Q: What does PET-OMAD-S (machine-learned potential) give for KSn2AsBr2 (#187) (remark: without LO-TO splitting)?
A: The highest-frequency Γ mode without LO–TO splitting is 163 1/cm.